compound & symmetry & method & formation energy [eV/atom] \\
\hline
monoclinic HfSc$_{5}$Ru$_{8}$In$_{2}$ & P2/m & DFT-PBEsol & -0.4 \\